Simulation summary

| Compound | Space group | Method | Lowest optical phonon at the zone centre (negative if imaginary) [cm⁻¹] |
|---|---|---|---|
| K2 Li4 P1 Sb1 | Pmm2 | hybrid DFT (HSE06) | 60.44 |